Crystal & Symmetry & Method & Result \\
\hline
Al3Ta4Y2C3 & C2/c & DFT-r2SCAN & resistivity times mean free path along worst axis 33.7 ×10⁻¹⁶ Ω m²; spin polarisation of current 8 % \\
Sc5PdGa2 & I4/mcm & DFT-r2SCAN & resistivity times mean free path along worst axis 37.9 ×10⁻¹⁶ Ω m² \\
La7Rh5In6Ge3 & P-6 & DFT-r2SCAN & resistivity times mean free path along worst axis 65.9 ×10⁻¹⁶ Ω m² \\
FeAl (iron monoaluminide) & Cm & DFT-r2SCAN & resistivity times mean free path along worst axis 51.5 ×10⁻¹⁶ Ω m² \\
Cu2Mg2SrGe2 & R-3m & DFT-r2SCAN & resistivity times mean free path along worst axis 38.6 ×10⁻¹⁶ Ω m² \\
HfZr3Sn2C2 & P3m1 & DFT-r2SCAN & resistivity times mean free path along worst axis 29.4 ×10⁻¹⁶ Ω m² \\
ordered In0.1875Ga0.75Al0.0625 & P4/mmm & DFT-r2SCAN & resistivity times mean free path along worst axis 17.0 ×10⁻¹⁶ Ω m² \\
Pb2Pt2K & C2/m & DFT-r2SCAN & resistivity times mean free path along worst axis 29.7 ×10⁻¹⁶ Ω m² \\
YMn2Al9 & P6/mmm & DFT-r2SCAN & resistivity times mean free path along worst axis 51.4 ×10⁻¹⁶ Ω m²; spin polarisation of current -16 % \\
Cu5NiGe2 & Pbam & DFT-r2SCAN & resistivity times mean free path along worst axis 9.99 ×10⁻¹⁶ Ω m² \\
CuNi8Y3 & R3m & DFT-r2SCAN & resistivity times mean free path along worst axis 20.2 ×10⁻¹⁶ Ω m²; spin polarisation of current -9 % \\
BaSbAs & Amm2 & r2SCAN+rVV10 & resistivity times mean free path along worst axis 335 ×10⁻¹⁶ Ω m² \\